DFT-HSE06 gives InGaTe2 in P-6m2 (remark: doubtful: the step to a band edge, which was taken from another method's bands, may not hold here) a computed band gap of 0.74 eV.